Computed values

CaMg₅As₄ (P3̄m1), (0001) in-plane biaxial strain of +2%
functional: HSEsol
theoretical band gap: 1.39 eV

RbPaF₆ (Cmme), pressure: 5 GPa
functional: r²SCAN
remark: doubtful
mean electron effective mass: 6.34 electron masses

Cu2HgSnSTe3 (Cm), +3% uniaxial strain along [010]
functional: HSE06
remark: doubtful
theoretical band gap: 0.37 eV

LiAgIn₂Se₄ (I4̄), (100) in-plane biaxial strain of +1%
functional: r²SCAN
volume: 27.4 Å³ per atom

CoNi₂Zn (P4/mmm)
functional: MS1
volume: 11.1 Å³ per atom

BiNSe₂F₆ (Cmmm)
functional: HSE06+D3
remark: doubtful: two programs disagree under rev-vdW-DF2
mean electron effective mass: 0.74 electron masses

La₂FeGaC (P4/mmm)
functional: HISS
remark: doubtful
volume: 22.6 Å³ per atom

In3GaAl2Sb5P (Cm)
functional: PET-MAD-S 1.6 (machine-learned potential)
formation energy: -0.26 eV per atom

Cs₂InSb (P2₁/m), [010] axis strained uniaxially by -1%
functional: GGA-PBEsol
remark: doubtful: the gap is so narrow that the bands may be inverted
mean electron effective mass: 0.52 electron masses

CoNi₄ (I4/m)
functional: r²SCAN
net magnetic moment: 0.95 μB per atom

MnFe₁₁Ir₄ (Pm3̄m), (001) in-plane biaxial strain of +0.8%
functional: OFR2
density of states within about 0.4 eV of the Fermi level: 0.811 states/eV per atom
spin polarisation near the Fermi level: 13.64 %
largest spin moment on one atom: 2.920 μB
energy relative to the unstrained cell: 1.273 meV/atom
mean in-plane stress, positive in tension: 2.365 GPa

SrCuSe₂ (Cmcm), (001) in-plane biaxial strain of +1.2%
functional: HSE06
density of states within about 0.2 eV of the Fermi level: 0.088 states/eV per atom

Fe₃Co₂Ni (C2/m), pressure: 9 GPa
functional: HSE06
density of states within about 0.2 eV of the Fermi level: 0.342 states/eV per atom
spin polarisation near the Fermi level: -45.10 %
largest spin moment on one atom: 3.087 μB

Mg₃Pd₄Al (I4/mmm)
functional: r²SCAN
lattice constant a: 4.406 Å
lattice constant c: 12.57 Å
density: 7.150 g/cm³
mean distance to the nearest neighbour: 2.686 Å

Na₂GaH₅ (P4/mmm), cell parameters taken from Na₂AlH₅
functional: LDA
theoretical band gap: 0.00 eV

Ba₃Au₄In₂ (C2/m)
functional: GGA-PBEsol
formation energy: -0.63 eV per atom

Sr₂Cu₆Sn (C2/m)
functional: PET-OMat-S (machine-learned potential)
bulk modulus: 60 GPa

UCo4In (F-43m)
functional: GGA-PBEsol
density: 12.11 g/cm³
mean distance to the nearest neighbour: 2.546 Å
lattice constant a: 6.860 Å
mean distance from the In site to its 16 nearest neighbours: 2.874 Å

FeCo₄Si₂ (R3̄m)
functional: GGA-PBEsol
volume: 11.2 Å³ per atom

Ba₂SrUO₆ (R3̄)
functional: PBEsol+U+D4
volume: 16.9 Å³ per atom

BaPb₂Te₂Se (Immm), cell parameters taken from SrPb₂Te₂Se
functional: HSE06
theoretical band gap: 1.64 eV

NaMgScI₆ (P312)
functional: DD-r2SCANH
theoretical band gap: 4.16 eV

WAu₅Pd₂ (Fmmm)
functional: r2SCAN-L
remark: doubtful: it includes the strain energy of another functional's geometry
formation energy: 0.20 eV per atom

MgMn₂PbO₆ (R3)
functional: MACE-MPA-0 (machine-learned potential)
remark: doubtful: this method may have relaxed the cell to another structure than the given one
volume: 11.5 Å³ per atom

Ba3CaTe2Se2 (Imm2)
functional: HSE06
volume: 37.4 Å³ per atom

Cd6Be2Se5Te3 (P3m1)
functional: GGA-PBEsol
formation energy: -0.44 eV per atom

Sc6Zn4CdSi (Cmmm)
functional: HSE06
theoretical band gap: 0.00 eV

Sr2Ca3Pt2 (C2/m)
functional: LDA
theoretical band gap: 0.00 eV

AgTl5 (I4/mcm)
functional: HSE12s
theoretical band gap: 0.00 eV

ReNi7 (Fm-3m)
functional: GGA-PBEsol
remark: doubtful
largest spin moment on one atom: 0.649 μB

ordered Mg₀.₅Hg₀.₂₅Zn₀.₂₅S (Cm)
functional: MACE-MPA-0 (machine-learned potential)
shear modulus (Hill average): 20.56 GPa
Young's modulus (Hill average): 55.16 GPa
Poisson's ratio (Hill average): 0.341
longitudinal speed of sound in a polycrystal: 4.651 km/s
transverse speed of sound in a polycrystal: 2.284 km/s
elastic Debye temperature: 267.3 K

ordered ZrAuAl₀.₂₅Ga₀.₇₅ (P4̄3m), [001] axis strained uniaxially by +3%
functional: mTASK
median energy of the optical transitions: 3.120 eV